Calculated properties

Calculations on TiTa2O3 (P4/mmm) with r2SCAN+U yield a theoretical band gap of 0.00 eV. With r²SCAN, we obtain for cubic indium germanate a theoretical band gap of 2.07 eV. In the lab, In2Ge2O7 (C2/m) shows a band gap of 4.43 eV. Calculations on AgHgAsF6 (P3) (no spin) with r2SCAN+rVV10 yield a theoretical band gap of 1.68 eV. With HSE06, we obtain for (NF3)(CF4) (Pc) a theoretical band gap of 9.26 eV.